Computed values

[r2SCAN+rVV10] Si(111), with one F on each top Si atom, etch step (*Si)3SiF + F2(g) → (*Si)2SiF2 + *SiF (F2 breaking the Si-Si back bond), 1.15 nm² cell: zero-point contribution to the reaction energy, referenced to the separated reactants and taken to the product = 0.08 eV